* RbCu4Se3 [P4/mmm], r2SCAN structure: HSE06 + Boltzmann transport with a constant mean free path (remark: the same calculation in r2SCAN missed its lab check; so anisotropic that a polycrystal's value can lie far from the mean) apparent carrier concentration from the magnitude of the mean Hall coefficient at 295 K 0.554 ×10²² cm⁻³, Hall mobility at 295 K normalized to a 1 nm mean free path 3.33 cm2/V·s
* Ir3ScB [Pm-3m], r²SCAN geometry: r2SCAN+SOC + Boltzmann transport with a constant mean free path (remark: the same calculation in r2SCAN missed its lab check) apparent carrier concentration from the magnitude of the mean Hall coefficient at 295 K 13.5 ×10²² cm⁻³, Hall mobility at 295 K normalized to a 1 nm mean free path 0.329 cm2/V·s
* rock-salt TaC [Fm-3m], r2SCAN structure: PBEsol + Boltzmann transport with a constant mean free path (remark: the same calculation in r2SCAN missed its lab check) apparent carrier concentration from the magnitude of the mean Hall coefficient at 295 K 6.64 ×10²² cm⁻³, Hall mobility at 295 K normalized to a 1 nm mean free path 1.34 cm2/V·s
* YOsB4 [Pbam], r2SCAN structure, axes c < a < b: PBEsol + Boltzmann transport with a constant mean free path (remark: the same calculation in r2SCAN missed its lab check) apparent carrier concentration from the magnitude of the mean Hall coefficient at 295 K 0.757 ×10²² cm⁻³, Hall mobility at 295 K normalized to a 1 nm mean free path 3.01 cm2/V·s
* Ir2LaGe2 [P4/nmm], r²SCAN geometry: r2SCAN+SOC + Boltzmann transport with a constant mean free path (remark: the same calculation in r2SCAN missed its lab check; so anisotropic that a polycrystal's value can lie far from the mean) apparent carrier concentration from the magnitude of the mean Hall coefficient at 295 K 3.12 ×10²² cm⁻³, Hall mobility at 295 K normalized to a 1 nm mean free path 1.16 cm2/V·s
* AuLa2P2O [C2/m], r2SCAN-relaxed structure, b < c < a: PBEsol + Boltzmann transport with a constant mean free path (remark: the same calculation in r2SCAN missed its lab check; its Fermi surface is small, so slight doping could change this greatly; it has a gap, or nearly one, in some functional, so may be no metal; so anisotropic that a polycrystal's value can lie far from the mean) apparent carrier concentration from the magnitude of the mean Hall coefficient at 295 K 0.0589 ×10²² cm⁻³, Hall mobility at 295 K normalized to a 1 nm mean free path 6.74 cm2/V·s
* Ta2Se3 [P21/m], r2SCAN structure, axes b < a < c: r2SCAN+SOC + Boltzmann transport with a constant mean free path (remark: the same calculation in r2SCAN missed its lab check; so anisotropic that a polycrystal's value can lie far from the mean) apparent carrier concentration from the magnitude of the mean Hall coefficient at 295 K 0.666 ×10²² cm⁻³, Hall mobility at 295 K normalized to a 1 nm mean free path 1.98 cm2/V·s
* Ga5Zr3 [Cmcm], r2SCAN-relaxed structure, b < a < c: r2SCAN+SOC + Boltzmann transport with a constant mean free path (remark: the same calculation in r2SCAN missed its lab check) apparent carrier concentration from the magnitude of the mean Hall coefficient at 295 K 0.992 ×10²² cm⁻³, Hall mobility at 295 K normalized to a 1 nm mean free path 2.71 cm2/V·s
* Rh2CaB2 [Fddd], r²SCAN geometry, a < b < c setting: r2SCAN+SOC + Boltzmann transport with a constant mean free path (remark: the same calculation in r2SCAN missed its lab check) apparent carrier concentration from the magnitude of the mean Hall coefficient at 295 K 0.802 ×10²² cm⁻³, Hall mobility at 295 K normalized to a 1 nm mean free path 1.91 cm2/V·s
* cubic perovskite NbSrO3 [Pm-3m], r²SCAN geometry: LAK + Boltzmann transport with a constant mean free path (remark: the same calculation in r2SCAN missed its lab check) apparent carrier concentration from the magnitude of the mean Hall coefficient at 295 K 2.02 ×10²² cm⁻³, Hall mobility at 295 K normalized to a 1 nm mean free path 2.09 cm2/V·s
* Li2Ga [Cmcm], r2SCAN structure, axes c < a < b: PBEsol + Boltzmann transport with a constant mean free path (remark: the same calculation in r2SCAN missed its lab check) apparent carrier concentration from the magnitude of the mean Hall coefficient at 295 K 4.17 ×10²² cm⁻³, Hall mobility at 295 K normalized to a 1 nm mean free path 0.985 cm2/V·s
* CuBaN [C2/c], r2SCAN-relaxed structure, b < c < a: LAK + Boltzmann transport with a constant mean free path (remark: the same calculation in r2SCAN missed its lab check; its Fermi surface is small, so slight doping could change this greatly; it has a gap, or nearly one, in some functional, so may be no metal; so anisotropic that a polycrystal's value can lie far from the mean) apparent carrier concentration from the magnitude of the mean Hall coefficient at 295 K 0.00387 ×10²² cm⁻³, Hall mobility at 295 K normalized to a 1 nm mean free path 8.34 cm2/V·s